Within the study of adsorption in HSE06 (starting from r2SCAN's structures), CaZn₁₁(210) surface (I4₁/amd) is found to have an OH adsorption energy (HSE06) of -0.95 eV, an E_ads(Cl) from HSE06 of -1.72 eV and a HSE06 adsorption energy difference E_ads(Cl) − E_ads(OH) of -0.765 eV.

Cu₂CdO₄(211) surface (I4₁/a) was studied in the study of adsorption in HSE06 (starting from r2SCAN's structures), where its OH adsorption energy (HSE06) equals -0.52 eV.

Within the study of adsorption in HSE06 (starting from r2SCAN's structures), tetragonal BaTiO₃(210) surface (P4mm) is found to have an OH adsorption energy (HSE06) of 1.50 eV.

Within the study of adsorption in HSE06 (starting from r2SCAN's structures), CaCu₂O₄(211) surface (I4₁/a) is found to have an OH adsorption energy (HSE06) of -0.62 eV.

The (100) surface of NiO (Fm-3m) (slab: large) was studied in the study of adsorption in HSE06 (starting from r2SCAN's structures), where its OH adsorption energy (HSE06) equals 1.939 eV.

K₂Ti₄O₉(001) surface (C2/m) was studied in the study of adsorption in HSE06 (starting from r2SCAN's structures), where its OH adsorption energy (HSE06) equals 2.04 eV.

The (110) surface of Sm2Ge2O7 (C2/m) was studied in the study of adsorption in HSE06 (starting from r2SCAN's structures), where its OH adsorption energy (HSE06) equals 2.05 eV.

Sm₃Ni₆Sb₅(011) surface (Pmmn) was studied in the study of adsorption in HSE06 (starting from r2SCAN's structures), where its OH adsorption energy (HSE06) equals -1.10 eV, its E_ads(Cl) from HSE06 equals -1.75 eV and its HSE06 adsorption energy difference E_ads(Cl) − E_ads(OH) equals -0.652 eV.

scheelite-type ZrGeO₄(001) surface was studied in the study of adsorption in HSE06 (starting from r2SCAN's structures), where its OH adsorption energy (HSE06) equals 2.11 eV.

M'-HoTaO₄(010) surface was studied in the study of adsorption in HSE06 (starting from r2SCAN's structures), where its OH adsorption energy (HSE06) equals 2.16 eV.

Within the study of adsorption in HSE06 (starting from r2SCAN's structures), TiS(101̄1) surface (P6̄m2) is found to have an OH adsorption energy (HSE06) of -2.57 eV, an E_ads(Cl) from HSE06 of -2.97 eV and a HSE06 adsorption energy difference E_ads(Cl) − E_ads(OH) of -0.394 eV.

Within the study of adsorption in HSE06 (starting from r2SCAN's structures), SrPt₂Al₃(201̄) surface (C2/m) is found to have an OH adsorption energy (HSE06) of -1.64 eV, an E_ads(Cl) from HSE06 of -2.19 eV and a HSE06 adsorption energy difference E_ads(Cl) − E_ads(OH) of -0.558 eV.

Within the study of adsorption in HSE06 (starting from r2SCAN's structures), the (100) surface of NiSb3 (Im-3) is found to have an OH adsorption energy (HSE06) of 0.16 eV, an E_ads(Cl) from HSE06 of -0.53 eV and a HSE06 adsorption energy difference E_ads(Cl) − E_ads(OH) of -0.681 eV.

TiV₂(001) surface (I4/mmm) was studied in the study of adsorption in HSE06 (starting from r2SCAN's structures), where its OH adsorption energy (HSE06) equals -1.817 eV.

olivine-type LiMgAsO₄(101) surface was studied in the study of adsorption in HSE06 (starting from r2SCAN's structures), where its OH adsorption energy (HSE06) equals 2.21 eV.

Within the study of adsorption in HSE06 (starting from r2SCAN's structures), SrAu₂Al₃(113̄) surface (C2/m) is found to have an OH adsorption energy (HSE06) of -1.44 eV, an E_ads(Cl) from HSE06 of -1.85 eV and a HSE06 adsorption energy difference E_ads(Cl) − E_ads(OH) of -0.411 eV.

LaZn₁₁(210) surface (I4₁/amd) was studied in the study of adsorption in HSE06 (starting from r2SCAN's structures), where its OH adsorption energy (HSE06) equals -0.90 eV, its E_ads(Cl) from HSE06 equals -1.71 eV and its HSE06 adsorption energy difference E_ads(Cl) − E_ads(OH) equals -0.815 eV.

Within the study of adsorption in HSE06 (starting from r2SCAN's structures), the (110) surface of high-temperature clinoenstatite (MgSiO₃) (C2/c) is found to have an OH adsorption energy (HSE06) of 1.84 eV.

Sr₃MgTa₂O₉(011̄2) surface (P3̄m1) was studied in the study of adsorption in HSE06 (starting from r2SCAN's structures), where its OH adsorption energy (HSE06) equals 1.13 eV.

rutile TiO₂(100) surface (slab: large) was studied in the study of adsorption in HSE06 (starting from r2SCAN's structures), where its OH adsorption energy (HSE06) equals 2.207 eV.